Simulation summary

- Sn2Mo2S7Te in Cm: GGA-PBEsol electronic DOS in a window of about ±0.4 eV centered on the Fermi energy 0.410 states/eV per atom
- La2Al2PbGe3 in P3m1: OFR2 electronic DOS in a window of about ±0.4 eV centered on the Fermi energy 0.509 states/eV per atom
- In2GaTe3 in P-3m1, neutral tellurium antisite on the gallium site (Te_Ga), 24-atom host supercell: GGA-PBEsol (remark: doubtful) electronic DOS in a window of about ±0.4 eV centered on the Fermi energy 0.435 states/eV per atom
- Mo9Pt2Ag in P2/m: r2SCAN+rVV10+SOC electronic DOS in a window of about ±0.4 eV centered on the Fermi energy 0.748 states/eV per atom
- WMn2 in P6_3/mmc: HSE electronic DOS in a window of about ±0.4 eV centered on the Fermi energy 0.731 states/eV per atom, Hill-averaged shear modulus G_H 86.17 GPa, Young's modulus E in the Hill approximation 238.2 GPa, elastic constant C11 453.8 GPa, elastic constant C12 279.5 GPa, elastic constant C13 247.0 GPa
- La2Pd2Cu in C2/m: GGA-PBEsol electronic DOS in a window of about ±0.4 eV centered on the Fermi energy 0.744 states/eV per atom
- TiMoCN in P3, neutral carbon monovacancy (V_C), 36-atom host supercell: HSE electronic DOS in a window of about ±0.4 eV centered on the Fermi energy 0.278 states/eV per atom
- CrPt2 in Fmmm: r2SCAN+rVV10 electronic DOS in a window of about ±0.4 eV centered on the Fermi energy 0.644 states/eV per atom, maximum spin magnetic moment on a single atom 2.903 μ_B